DFT results

Task: estimate the r2SCAN result for monoclinic K3Yb(PO4)2 (C2/m).
Answer: field gradient Vzz (P) -2.37 ×10²¹ V/m² and field gradient's asymmetry (P) 0.14